Calculated properties

1. Zr9Re4P in P63/mmc: DFT (r2SCAN) total magnetic moment per atom 0.05 μB per atom
2. Tl<sub>2</sub>HgPu<sub>3</sub>O<sub>12</sub> in C2/m: DFT (r2SCAN) minimum plutonium–oxygen bond distance d<sub>min</sub> 1.77 angstrom, minimum mercury–oxygen bond distance d<sub>min</sub> 2.26 angstrom, minimum thallium–oxygen bond distance d<sub>min</sub> 2.76 angstrom
3. PtAu<sub>2</sub>Zn in P4mm: DFT (r2SCAN) ħω_p 7.46 eV, root mean square (RMS) electron velocity on the Fermi surface 11.0 ×10⁵ m/s, ρ<sub>0λ</sub> product 10.1 ×10⁻¹⁶ Ω m², ħω_p,min 7.23 eV, max. plasma freq. 7.89 eV, resistivity–mean free path product along the best axis 9.82 ×10⁻¹⁶ Ω m²
4. Li<sub>2</sub>TlLaBr<sub>6</sub> in R3: r2SCAN+rVV10 shifted to the HSE06 gap optical absorption edge at 1 μm⁻¹ (direct transitions only) 4.74 eV, calculated absorption edge offset above E<sub>g</sub> 0.14 eV, optical absorption edge at 10 μm⁻¹ (direct transitions only) 5.40 eV, direct optical absorption coefficient α at λ = 589 nm 0.00 per μm, photovoltaic efficiency limit of a 0.5 μm film from direct optical transitions 0.0 %
5. MgNiPdSn in F-43m: DFT (r2SCAN) perceptual lightness L* 68, redness (a*) 1, yellowness (b*) -15, chroma C* 15
6. NdNi2P2 in I4/mmm, no. 139: DFT (r2SCAN) enthalpy of formation -1.06 eV/atom
7. Y<sub>5</sub>RuGe<sub>2</sub> in Pnma: DFT (r2SCAN) atomic volume 24.7 Å³/atom
8. SrNi<sub>2</sub>Fe(PO<sub>4</sub>)<sub>3</sub> in Imma: hybrid DFT (HSE06) largest absolute integrated magnetization in any Fe atomic sphere 4.08 μ_B, largest absolute integrated magnetization in any Ni atomic sphere 1.73 μ_B
9. AgMg<sub>2</sub>GaSe<sub>4</sub> in I-42m: r2SCAN+rVV10 valence-band hole effective mass within the ab plane 1.9 m0, m<sub>h</sub>* along c 2.3 m0
10. C<sub>2</sub>H<sub>14</sub>Mn<sub>2</sub>N<sub>2</sub>O<sub>10</sub>P<sub>2</sub> in P1: r2SCAN+U+rVV10 elastic stiffness constant C<sub>45</sub> 2.7 GPa, elastic stiffness constant C<sub>46</sub> 2.3 GPa, elastic stiffness constant C<sub>56</sub> 5.5 GPa
11. CePrO<sub>2</sub>Te in I4mm: DFT (r2SCAN) atomic volume 21.8 Å³/atom
12. RbLiLa<sub>2</sub>Te<sub>4</sub> in Cmcm: r2SCAN+rVV10 mean Bader atomic volume of rubidium 29.8 Å³, mean Bader atomic volume of lithium 3.9 Å³, mean Bader atomic volume of lanthanum 23.9 Å³, mean Bader atomic volume of tellurium 52.3 Å³
13. SrCa<sub>2</sub>WO<sub>6</sub> in R-3: DFT (r2SCAN) principal component of the electric field gradient at the strontium site 6.87 ×10²¹ V/m², Sr-site field-gradient asymmetry parameter 0.00, size of the Sr NMR quadrupolar coupling C<sub>Q</sub> 50.7 MHz, maximum strontium nuclear quadrupole resonance (NQR) frequency 8.45 MHz, principal component of the electric field gradient at the calcium site 3.61 ×10²¹ V/m², Ca-site field-gradient asymmetry parameter 0.00
14. PdCu<sub>12</sub>Au<sub>3</sub> in P4/mmm: DFT (r2SCAN) average partial charge on palladium by Bader partitioning -0.40 e, average partial charge on copper by Bader partitioning 0.18 e, average partial charge on gold by Bader partitioning -0.58 e
15. Hf<sub>2</sub>Sn in Cmmm: DFT (r2SCAN) optical reflectivity R at 450 nm 49 %, optical reflectivity R at 550 nm 54 %, optical reflectivity R at 633 nm 55 %, optical reflectivity R at 650 nm 55 %
16. Na2Cu2USe4 in C2/m, no. 12: DFT (r2SCAN) enthalpy of formation -1.10 eV/atom
17. C<sub>22</sub>H<sub>28</sub>Cl<sub>6</sub>O<sub>2</sub>Sn<sub>2</sub> in P-1: r2SCAN+rVV10 CB effective mass m<sub>e</sub>* at 14° from the a* direction 1.5 m0, effective electron mass along a direction 17° from [010] 2.3 m0, m<sub>e</sub>* at 8° from c 12 m0
18. LiTl3Mn2Cl9 in P-3m1: r2SCAN+U DOS-weighted average of E − E<sub>F</sub> over occupied Cl 3p states -2.34 eV
19. Rb3Ac2ScS6 in C2/m: r2SCAN+SOC spin-splitting energy ΔE (VB) 0.00 meV, coefficient α of the SOC-induced valence-band spin splitting 0.00 eV Å, spin-splitting energy ΔE (CB) 0.00 meV, CB spin-splitting coefficient α 0.00 eV Å
20. La6RhIr2N in R3: DFT (r2SCAN) Im ε<sub>inter</sub> at ħω = 0.5 eV 55, Im ε<sub>inter</sub> at ħω = 0.75 eV 38, Im ε<sub>inter</sub> at ħω = 1 eV 29, Im ε<sub>inter</sub> at ħω = 1.25 eV 21, Im ε<sub>inter</sub> at ħω = 1.5 eV 19, Im ε<sub>inter</sub> at ħω = 2 eV 13
21. NaCaAlF6·H2O in C2/c: r2SCAN+SOC spin-splitting energy ΔE (VB) 0.00 meV, coefficient α of the SOC-induced valence-band spin splitting 0.00 eV Å, spin-splitting energy ΔE (CB) 0.00 meV, CB spin-splitting coefficient α 0.00 eV Å
22. Cs2TlCuF6 in I4/mmm: r2SCAN+U mean Bader atomic volume of cesium 31.4 Å³, mean Bader atomic volume of thallium 19.6 Å³, mean Bader atomic volume of copper 9.1 Å³, mean Bader atomic volume of fluorine 14.2 Å³
23. Cu(NO3)2·6H2O in P-1: r2SCAN+rVV10 effective electron mass along a direction 4° from [010] 43 m0
24. Cu3(PO4)2 in P21/c: DFT (r2SCAN) enthalpy of formation -1.66 eV/atom [observed: Cu3(PO4)2 (P-1): formation enthalpy -2231.4 kJ/mol (298 K)]